C dangling bond back-bonded to three Si atoms near the interface of SiO₂ on the polar (0001) and (000-1) faces of 4H-SiC, 0.8 Å into the 4H-SiC from interface 2, the C face, (000-1), of 4H-SiC against SiO2, total charge 0, reaction: C• + H2S → C-SH + H by RPBE (remark: one path at one site in one model; the bonds that change differ from those named; the end is hardly a minimum; not checked against measurements) → energy of the final state with respect to the neutral dangling bond plus free H₂S 3.51 eV